First-principles data

TaMnRu2 [P4/mmm] / r²SCAN / total DOS at the Fermi energy calculated with SOC: 0.40 per eV per atom / binding energy per atom relative to free atoms (SOC included): 6.14 eV atom⁻¹
Ba2CoAuN [P4/mmm] / r²SCAN / total DOS at the Fermi energy calculated with SOC: 0.44 per eV per atom
PtCu2Zn5 [I4/mmm] / r²SCAN / total DOS at the Fermi energy calculated with SOC: 0.25 per eV per atom / binding energy per atom relative to free atoms (SOC included): 2.78 eV atom⁻¹
TaNi2Pt6 [C2/m] / r²SCAN / total DOS at the Fermi energy calculated with SOC: 0.84 per eV per atom / binding energy per atom relative to free atoms (SOC included): 5.64 eV atom⁻¹
CaPd9Sb2 [P4/mmm] / r²SCAN / total DOS at the Fermi energy calculated with SOC: 0.29 per eV per atom
Hf2Pt3Au [P4mm] / r²SCAN / total DOS at the Fermi energy calculated with SOC: 0.28 per eV per atom
La3ThN4 [Cmmm] / r²SCAN / total DOS at the Fermi energy calculated with SOC: 0.20 per eV per atom
Mn2Pt3Cu3 [Pmmm] / r²SCAN / total DOS at the Fermi energy calculated with SOC: 0.27 per eV per atom / binding energy per atom relative to free atoms (SOC included): 4.59 eV atom⁻¹
ordered Hf0.5Ti1.5Nb [C2/m] / r²SCAN / total DOS at the Fermi energy calculated with SOC: 1.29 per eV per atom / binding energy per atom relative to free atoms (SOC included): 5.37 eV atom⁻¹
NbW6Mo [Cmmm] / r²SCAN / total DOS at the Fermi energy calculated with SOC: 0.37 per eV per atom
La4IrPd [P21/m] / r²SCAN / total DOS at the Fermi energy calculated with SOC: 1.01 per eV per atom
Y2Pt4ZnSi3 [P-4m2] / r²SCAN / total DOS at the Fermi energy calculated with SOC: 0.45 per eV per atom / binding energy per atom relative to free atoms (SOC included): 5.52 eV atom⁻¹